First-principles data

formula  symmetry  functional  remark  ΔHf [eV atom⁻¹]
tetragonal Al₂GaN₅Tl₂  I4̄m2  DFT-PBEsol  doubtful: two programs disagree under PBEsol  -0.29
orthorhombic ordered Sr₂As₀.₅P₀.₅  Cmcm  DFT-PBEsol  -  -0.85
monoclinic Ca₄F₄OS  C2/m  DFT (r2SCAN)  -  -3.58
Al4N3P  Pm  DFT-PBEsol  -  -1.02